amorphous In-Zn-O with In:Zn = 5:1, O atom (bonded to 2 In and 2 Zn; 3.88 Å from the defect) at interstitial H (charge -1; as a hydroxyl; nearest metals Zn at 2.5 Å, In at 2.6 Å, In at 2.6 Å, In at 2.7 Å and In at 3.1 Å) | DFT-r2SCAN (remark: such values missed their lab check; a learned potential made the glass; it may ionize in a larger cell; metals trap two of the electrons, and in HSE06 such forms are almost never as stable as charge +1; includes a lasting rearrangement of the glass) | ¹⁷O quadrupolar coupling constant C_Q: 3.64 MHz | quadrupole asymmetry parameter η: 0.41
amorphous In-Zn-O with In:Zn = 1:2, O atom (bonded to 4 Zn; 3.06 Å from the defect) at an O vacancy holding one H (charge +1; as H on metal; the missing O was bonded to 1 In and 3 Zn; nearest metals Zn at 1.9 Å, Zn at 1.9 Å, In at 2.4 Å, Zn at 2.8 Å and In at 3.0 Å) | LAK on r2SCAN geometries (remark: such values missed their lab check; a learned potential made the glass; includes a lasting rearrangement of the glass) | ¹⁷O quadrupolar coupling constant C_Q: 1.62 MHz
amorphous multicomponent oxide with In, Ga and Zn cations in a mole ratio of 2:3:1, O atom (bonded to 3 In; 3.71 Å from the defect) at an O vacancy holding one H (charge +1; as H on metal; the missing O was bonded to 2 In and 1 Ga; nearest metals Ga at 1.9 Å, In at 1.9 Å, In at 2.5 Å, Ga at 2.9 Å and Zn at 3.0 Å) | HSE06 on r2SCAN geometries (remark: such values missed their lab check; a learned potential made the glass) | ¹⁷O quadrupolar coupling constant C_Q: 6.37 MHz
amorphous In-Ga-O with In:Ga = 1:2, O atom (bonded to 2 In and 1 Ga; to 2 In and 2 Ga without the defect; 2.19 Å from the defect) at an O vacancy (charge +2; the missing O was bonded to 1 In and 2 Ga; nearest metals Ga at 2.0 Å, Ga at 2.1 Å, In at 2.2 Å, Ga at 3.3 Å and Ga at 3.5 Å) | LAK on r2SCAN geometries (remark: such values missed their lab check; a learned potential made the glass) | ¹⁷O quadrupolar coupling constant C_Q: 5.23 MHz
amorphous multicomponent oxide with In, Ga and Zn cations in a mole ratio of 3:2:1, O atom (neighbours Zn at 1.98 Å (which has 4 O), In at 2.09 Å (5 O), In at 2.15 Å (5 O), In at 2.43 Å (5 O); 2.58 Å from the defect) at interstitial H (charge -1; as H on metal; nearest metals Zn at 1.8 Å, In at 1.8 Å, In at 2.7 Å, Zn at 3.3 Å and Zn at 3.3 Å) | DFT-r2SCAN (remark: such values missed their lab check; a learned potential made the glass; usually not the lowest form at this charge) | ¹⁷O quadrupolar coupling constant C_Q: 1.57 MHz | quadrupole asymmetry parameter η: 0.22
amorphous In-Zn-O with In:Zn = 2:1, O atom (bonded to 2 In and 2 Zn; 3.42 Å from the defect) at an O vacancy holding one H (charge +1; as H on metal; the missing O was bonded to 1 In and 2 Zn; nearest metals Zn at 1.9 Å, In at 1.9 Å, Zn at 2.4 Å, In at 3.4 Å and In at 3.5 Å) | DFT-r2SCAN (remark: such values missed their lab check; a learned potential made the glass; the sign means little, as η is near 1) | ¹⁷O quadrupolar coupling constant C_Q: 1.52 MHz | quadrupole asymmetry parameter η: 0.90
InGaZnO4 in the amorphous phase, O atom (bonded to 2 In and 1 Ga; 2.73 Å from the defect) at an O vacancy holding one H (charge -1; as H on metal; the missing O was bonded to 3 In and 1 Zn; nearest metals In at 2.1 Å, In at 2.1 Å, In at 2.4 Å, Zn at 2.4 Å and Zn at 3.0 Å) | HSE06 on r2SCAN geometries (remark: such values missed their lab check; a learned potential made the glass; it may ionize in a larger cell; metals trap two of the electrons, and in HSE06 such forms are almost never as stable as charge +1) | ¹⁷O quadrupolar coupling constant C_Q: 4.34 MHz
amorphous multicomponent oxide with In, Ga and Zn cations in a mole ratio of 1:4:1, O atom (bonded to 3 Ga; 3.29 Å from the defect) at an O vacancy (charge 0; the missing O was bonded to 1 In, 1 Ga and 1 Zn; nearest metals Ga at 1.5 Å, In at 1.6 Å, Zn at 2.2 Å, Ga at 3.3 Å and Ga at 3.6 Å) | HSE06 on r2SCAN geometries (remark: such values missed their lab check; a learned potential made the glass) | ¹⁷O quadrupolar coupling constant C_Q: 4.50 MHz
amorphous Ga-Zn-O with Ga:Zn = 5:1, O atom (bonded to 2 Ga and 1 Zn; 3.46 Å from the defect) at interstitial H (charge -1; as H on metal; nearest metals Ga at 1.6 Å, Ga at 1.7 Å, Ga at 2.8 Å, Ga at 3.0 Å and Ga at 3.1 Å) | LAK on r2SCAN geometries (remark: such values missed their lab check; a learned potential made the glass; usually not the lowest form at this charge) | ¹⁷O quadrupolar coupling constant C_Q: 5.49 MHz
amorphous In-Ga oxide (In:Ga = 2:1), O atom (bonded to 2 In and 2 Ga; 2.92 Å from the defect) at interstitial H (charge +1; as a hydroxyl; nearest metals Ga at 2.4 Å, Ga at 2.4 Å, Ga at 2.4 Å, In at 2.8 Å and In at 2.9 Å) | LAK on r2SCAN geometries (remark: such values missed their lab check; a learned potential made the glass) | ¹⁷O quadrupolar coupling constant C_Q: 1.70 MHz
amorphous In-Ga-Zn oxide (In:Ga:Zn = 2:1:1), O atom (neighbours Zn at 1.98 Å (which has 4 O), In at 2.11 Å (6 O), In at 2.18 Å (6 O), In at 2.19 Å (5 O); 2.28 Å from the defect) at an O vacancy (charge +2; the missing O was bonded to 3 In and 1 Zn; nearest metals In at 2.2 Å, In at 2.4 Å, In at 2.4 Å, Zn at 2.9 Å and Ga at 3.5 Å) | DFT-r2SCAN (remark: such values missed their lab check; a learned potential made the glass; includes a lasting rearrangement of the glass; the sign means little, as η is near 1) | ¹⁷O quadrupolar coupling constant C_Q: 1.38 MHz | quadrupole asymmetry parameter η: 0.88